Computed values

LDA predicts that MgAu₁₄Cu (space group P4/mmm) has a density of states within about 0.4 eV of the Fermi level of 0.290 states/eV per atom.
HSE06 predicts that the ZrNb₂CN₂(10-10) surface (space group P-3m1) (thickness t = 10.9 Å) has a density of states within about 0.2 eV of the Fermi level of 0.235 states/eV per atom.
HSE06 predicts that the V₃W₃Cr₂(010) surface (space group Immm) (thickness t = 6.4 Å) has a calculated band gap of 0.00 eV.
HSE06 gives the MgNi₂In(10-10) surface (space group P6₃/mmc) (thickness t = 11.1 Å) a density of states within about 0.2 eV of the Fermi level of 0.480 states/eV per atom.